First-principles data

crystal & system & method & remark & result \\
\hline
the reaction Mo((CH3)3CN)2(N(CH3)2)2* + H* → Mo((CH3)3CN)2(N(CH3)2)* + HN(CH3)2* on Si-terminated hexagonal MoSi2(10-11) & - & harmonic transition-state theory on RPBE//rev-vdW-DF2 & a much lower path may exist; only an estimate, as no saddle converged & base-10 logarithm of the per-site forward rate constant in s⁻¹ at 200 °C and unit coverages -10.3; base-10 logarithm of the per-site forward rate constant in s⁻¹ at 300 °C and unit coverages -6.3; base-10 logarithm of the per-site forward rate constant in s⁻¹ at 400 °C and unit coverages -3.4; log10 of the reverse reaction rate per site in s⁻¹ at unit coverages and 300 °C -22.5 \\
Ge(111), with one H on each top Ge atom, after replacing 4.8 H per nm² by F & 1.25 nm² cell & r2SCAN+rVV10 & this method missed its lab check on level shifts & valence-band maximum (VBM) of the upper half-slab on the absolute vacuum scale -6.32 eV; local LUMO energy in the slab's upper half (vacuum level as zero) -5.59 eV \\